HSE run on PbSnZnSe3 (space group P21/m) finished: volume = 29.2 Å³ per atom
r²SCAN run on TlKS (space group #62) finished: volume = 30.5 Å³ per atom